Task: estimate the HSE06 result for RbSr₂CoO₄ (#63).
Answer: magnitude of the largest Co magnetic moment within atomic spheres 2.80 μB and magnitude of the largest O magnetic moment within atomic spheres 0.26 μB

Task: estimate the HSE06 result for Sr₂CoZrO₆ (#225).
Answer: magnitude of the largest Co magnetic moment within atomic spheres 0.98 μB

Task: estimate the HSE06 result for PbCrF₄ (#140).
Answer: magnitude of the largest Cr magnetic moment within atomic spheres 3.08 μB

Q: What does HSE06 give for NiFeNbO₄F₂ (#6)?
A: The magnitude of the largest Fe magnetic moment within atomic spheres is 3.97 μB and the magnitude of the largest Ni magnetic moment within atomic spheres is 1.76 μB.

Task: estimate the HSE06 result for YbPa₃O₈ (#221).
Answer: magnitude of the largest Yb magnetic moment within atomic spheres 0.69 μB and magnitude of the largest Pa magnetic moment within atomic spheres 0.56 μB

Q: What does HSE06 give for cobalt(IV) oxide (#12)?
A: The magnitude of the largest Co magnetic moment within atomic spheres is 0.84 μB and the magnitude of the largest O magnetic moment within atomic spheres is 0.12 μB.

Q: What does HSE06 give for Fe8SiO12 (P21/m)?
A: The magnitude of the largest Fe magnetic moment within atomic spheres is 3.94 μB and the magnitude of the largest O magnetic moment within atomic spheres is 0.12 μB.

Task: estimate the HSE06 result for Sr₂AlVO₅ (#46).
Answer: magnitude of the largest V magnetic moment within atomic spheres 1.51 μB